Computed values

crystal	space group	experiment	functional	remark	low-frequency dielectric constant
YLu₂ScO₆	R3, rhombohedral	-	GGA-PBEsol	-	15.6
brucite H2MgO2	P-3m1	static permittivity 8.9 (brucite)	PBE+D3(BJ)	-	7.8
ordered BiOBr₀.₅Cl₀.₅	Imma, orthorhombic	-	PBE+D3(BJ)	-	41.7
Mg₂ZnS₃	I4̄m2, tetragonal	-	GGA-PBEsol	-	7.4
ordered Al₀.₂₅Ga₀.₇₅N	Amm2, orthorhombic	-	GGA-PBEsol	-	9.9
ordered In₀.₄Ga₀.₆N	C2, monoclinic	-	GGA-PBEsol	doubtful	12.7
ordered Sc₀.₅In₀.₅N	P4/mmm, tetragonal	-	LDA	doubtful	61.4
thenardite (sodium sulfate)	Fddd, orthorhombic	static permittivity 7.9 (298 K)	GGA-PBE	-	6.0